{"formula": "Mg₃Zn₃SSe₅ (010)", "sg": "Cm", "case": "6.2 Å thick", "xc": "GGA-PBE", "valence band maximum below the vacuum level [eV]": 5.93}
{"formula": "ZrPtS₂Se₂", "case": "two-dimensional (2D) nanosheet", "xc": "LDA", "remark": "doubtful", "valence band maximum below the vacuum level [eV]": 5.83}
{"formula": "epsilon-indium monoselenide", "sg": "P6̄m2", "case": "two-dimensional (2D) nanosheet, layer count 2", "xc": "PBEsol+D3(BJ)", "valence band maximum below the vacuum level [eV]": 5.49}
{"formula": "Al₂O₃ (aluminum oxide)", "sg": "R3m", "case": "(112̄0) surface plane, 6.0 Å thick", "xc": "HSE06", "valence band maximum below the vacuum level [eV]": 7.73}
{"formula": "α-cristobalite silica (001)", "case": "10.6 Å thick", "xc": "HSE06@PBE", "valence band maximum below the vacuum level [eV]": 9.48, "measured": "SiO2 (amorphous): ionisation energy 9.4 eV"}
{"formula": "H₂CdO₂", "sg": "P3̄m1", "case": "two-dimensional (2D) nanosheet, 1L", "xc": "HSE06@PBE", "valence band maximum below the vacuum level [eV]": 5.73}
{"formula": "1T-tin disulfide", "case": "two-dimensional (2D) nanosheet, 1L", "xc": "optB88-vdW", "valence band maximum below the vacuum level [eV]": 6.85, "measured": "SnS2 (P-3m1): ionisation energy 6.44 eV (single crystal, 300 K, slight surface contamination, possible band bending, XPS)"}
{"formula": "2H-CuAlO2", "sg": "P63/mmc", "case": "(11-20) surface, 7.1 Å film", "xc": "LDA", "valence band maximum below the vacuum level [eV]": 5.06}
{"formula": "SiGe (001)", "sg": "C2/c", "case": "5.6 Å slab, dangling bonds saturated with H", "xc": "HSE06@PBE", "valence band maximum below the vacuum level [eV]": 5.69}
{"formula": "Ga₂SeS", "case": "two-dimensional (2D) nanosheet", "xc": "LDA", "remark": "doubtful", "valence band maximum below the vacuum level [eV]": 6.38}
{"formula": "BiSbTe3", "sg": "C2/m", "case": "sheet, 1 layer", "xc": "rev-vdW-DF2", "valence band maximum below the vacuum level [eV]": 5.32}
{"formula": "MnWO4", "sg": "P2/c", "case": "(001) surface, 10.0 Å film", "xc": "GGA-PBEsol", "valence band maximum below the vacuum level [eV]": 5.33}